[r2SCAN] cubic MgZrF6, (100) surface plane, outermost layer a half-occupied layer of F, subsurface MgZrF4, from the bulk band edges: EA = 3.10 eV
[r²SCAN+rVV10 with HSE06 band edges] ordered CdTe0.5Se0.5 (space group #122), vanadium at the Cd position, in the growth environment that most promotes this defect: formation energy with the Fermi level at midgap = 0.99 eV
[r2SCAN] TiCuB (space group #63), (110) surface plane, outermost layer Ti, subsurface Ti and, on the other side, outermost layer Cu, subsurface B: surface energy averaged over both terminations = 3.11 J m-2, mean tensile surface stress averaged over in-plane directions = 1.3 N/m
[r²SCAN with HSE06 band edges] LaYZn2As2O2 (space group P4mm), As vacancy, site 1a at 0 0 0.46: PL FWHM (300 K, hole capture, initial charge 0) = 0.30 eV
[r²SCAN+rVV10] AgCrP2Se6 (space group #5): net magnetisation M of the isolated layer = 3 μB per formula unit, layer thickness d (between outermost atomic centres) = 3.39 Å, single-layer strain on separation from the parent crystal = 0.0 %, basal spacing of the crystal = 6.73 Å, shortest interlayer contact = 3.84 Å
[r²SCAN with HSE06 band edges] ordered Sc0.25Al0.75N (space group #8), Si_Al, Wyckoff position 2a at (0.49, 0, 0.49), chemical potentials most favourable to the defect (remark: further charges may be stable): ΔE_f(q = +1) with the Fermi energy at the VBM = -3.16 eV, ΔE_f(q = -1) with the Fermi energy at the VBM = 6.63 eV
[r²SCAN+U] BiNi2BP2O10 (space group #11), v_B (q = 0), B-rich growth conditions: change in total magnetic moment = 3 μB
[r2SCAN] Ca2CrN3 (space group #2): formation energy from the elements = -1.16 eV per atom
[r2SCAN] BaY2O4 (space group Fd-3m), (100) surface, ending in half a plane of Ba over 2 O: surface energy averaged over both terminations = 1.03 J m-2, position of filled surface states above the valence band edge = 0.59 eV, unoccupied surface-state depth (E_c − E_ss) = 0.92 eV, mean tensile surface stress averaged over in-plane directions = 0.5 N/m
[r²SCAN+rVV10] La4B2CI5 (space group #12), (100) surface plane, outermost layer 2 I, subsurface LaI2: change in distance of the outermost I atoms from the slab midplane on relaxation = 0.02 Å
[r²SCAN+rVV10 with HSE06 band edges] ordered Cd0.5Zn0.5Se (space group #156), Al_Zn, in the growth environment that most promotes this defect: ΔE_f(q = +1) with the Fermi energy at the VBM = -1.17 eV, ΔE_f(q = 0) with the Fermi energy at the VBM = 0.57 eV
[r²SCAN with HSE06 band edges] RbZn2(BO3)Cl2 (space group #155), Be_B, in the growth environment that most promotes this defect (remark: further charges may be stable): formation energy with the Fermi level at midgap = 1.47 eV